Computed values

formula; symmetry; case; functional; remark; emission FWHM at 0 K for electron capture in charge state 0 [eV]; full width at half maximum of the emission band at 0 K for hole capture at charge -1 [eV]
4H-SiC; P63mc; Ti on Si's site next to a vacancy of Si, on the hexagonal site of Si and the quasi-cubic site of Si, net spin 2 μB at charge 0 and 3 μB at charge -1, in a metastable form at charge 0; r2SCAN; "the same atoms are lower as another defect; may be a broken-symmetry spin state; the spin is unsure; the pair isn't bound at some charges; such values missed their lab check"; 0.32; 0.32